DFT results

Q: What does optB88-vdW give for LiCuIn2S4 (I-4) (on the lattice of LiCuIn2Se4)?
A: The calculated energy gap is 0.31 eV.

Q: What does r²SCAN give for monoclinic ordered Hf0.125Ti0.875Si (Cm, no. 8)?
A: The shortest Si nearest-neighbour distance is 2.364 Å and the maximum first-shell bond length around silicon is 2.807 Å.

Task: estimate the PBE+D3(BJ) result for trigonal TiPtSe2Te2 (P3m1, no. 156).
Answer: volume per atom 22.9 Å³ per atom

Q: What does r²SCAN give for trigonal MgCdZnO3 (P3m1, no. 156)?
A: The bulk modulus B is 121 GPa.